DFT results

CuGa₄AlTe₈ (P-42m, no. 111) (uniaxial [001] strain of -3%) was studied in HSE, where its cell length a equals 5.993 Å, its unit cell dimension c equals 11.68 Å, its mass density equals 5.501 g/cm3, its avg. NN distance rNN equals 2.606 Å, its minimum first-shell coordination distance d_min of Al equals 2.627 Å and its maximum distance from Al to its first-shell neighbors equals 2.627 Å.
Within GGA-PBEsol, Fe4Ni5 (I4/m) (at 5 GPa) is found to have a cell length a of 8.580 Å, a unit cell dimension c of 2.591 Å, a mass density of 8.997 g/cm3, an avg. NN distance rNN of 2.405 Å, a minimum first-shell coordination distance d_min of Ni of 2.400 Å and a maximum distance from Ni to its first-shell neighbors of 2.856 Å.
CeNiGe (P6₃/mmc, no. 194) was studied in GGA-PBEsol, where its cell length a equals 4.154 Å, its unit cell dimension c equals 7.436 Å, its mass density equals 8.113 g/cm3 and its avg. NN distance rNN equals 2.610 Å.
Al4NPAs2 (P3m1) (at 2 GPa) was studied in r²SCAN, where its cell length a equals 3.733 Å, its unit cell dimension c equals 12.25 Å, its mass density equals 3.401 g/cm3, its avg. NN distance rNN equals 2.202 Å and its average distance from the Al site to its first coordination shell equals 2.281 Å.